bare Ru(0001), surface Ru atom (bonded to 9 Ru, and to S of the adsorbate; level with the adsorbate-free surface's top heavy atom; one of 2 alike) beside reacted BuSH (split into C4H9S (on Ru) and H (on Ru)), coverage 0.99 per nm² / r²SCAN on r²SCAN+rVV10 geometries (remark: other products may be lower) / Q_Bader of Ru (ground state) 0.04 e / Bader atomic charge q(Ru) in the core-hole final state, hole charge counted -0.24 e
bare RuAl(110), surface Ru atom (bonded to 6 Al and 4 Ru, and to Si of the adsorbate; 0.1 Å above the adsorbate-free surface's top heavy atom; one of 2 alike) beside intact adsorbed SiCl2, coverage 1.00 per nm² / r²SCAN on r²SCAN+rVV10 geometries (remark: at best metastable, as a reacted form is lower) / Q_Bader of Ru (ground state) -1.84 e / Bader atomic charge q(Ru) in the core-hole final state, hole charge counted -1.70 e